Computed values

Formula, Symmetry, observed, Theory, Result
SrNi5GaP2, Cmcm, -, r2SCAN, calculated density 6.75 g/cm^3; E_coh 4.50 eV per atom; Fermi-level density of states 0.51 per eV per atom
LiPb2O2Cl, "Cmc21, #36", -, r²SCAN+rVV10, calculated density 6.45 g/cm^3; E_coh 4.00 eV per atom
UAl3C3, "P63/mmc, #194", -, r2SCAN, calculated density 6.73 g/cm^3; energy above the lowest-energy combination of other phases -50 meV atom⁻¹; E_coh 5.91 eV per atom; Fermi-level density of states 0.18 per eV per atom
tetragonal copper manganese arsenide, "P4/nmm, #129", -, PBE, calculated density 7.40 g/cm^3; energy above the lowest-energy combination of other phases 114 meV atom⁻¹; E_coh 3.52 eV per atom; Fermi-level density of states 0.26 per eV per atom
Cu3Ta4S8, "R3m, #160", -, PBE, calculated density 7.46 g/cm^3; energy above the lowest-energy combination of other phases 19 meV atom⁻¹; E_coh 5.38 eV per atom; Fermi-level density of states 0.22 per eV per atom
CaSc2HfO6, "R3, #146", -, r2SCAN, calculated density 5.42 g/cm^3; energy above the lowest-energy combination of other phases 50 meV atom⁻¹; E_coh 7.06 eV per atom
Li2WTcO6, "R3, #146", -, r2SCAN, calculated density 6.44 g/cm^3; E_coh 5.60 eV per atom
NaNdTe2, Fd-3m, -, PBE, calculated density 5.19 g/cm^3; energy above the lowest-energy combination of other phases -65 meV atom⁻¹
PdBeP, P-62m, -, r2SCAN, calculated density 6.23 g/cm^3; energy above the lowest-energy combination of other phases 433 meV atom⁻¹; E_coh 3.84 eV per atom; Fermi-level density of states 0.57 per eV per atom
YZnAl, Imma, -, r2SCAN, calculated density 5.15 g/cm^3; energy above the lowest-energy combination of other phases 36 meV atom⁻¹; E_coh 3.55 eV per atom; Fermi-level density of states 0.64 per eV per atom
BiCuCr2O6, "Imm2, #44", -, r2SCAN, calculated density 7.50 g/cm^3; energy above the lowest-energy combination of other phases 64 meV atom⁻¹; E_coh 4.72 eV per atom; Fermi-level density of states 0.28 per eV per atom
magnesium hydroxyfluoride, "Pnma, #62", "Mg(OH)F (phase not stated): density 2.743 g/cm³ (X-ray density, X-ray cell volume)", PBE, calculated density 2.65 g/cm^3; energy above the lowest-energy combination of other phases -14 meV atom⁻¹; E_coh 4.42 eV per atom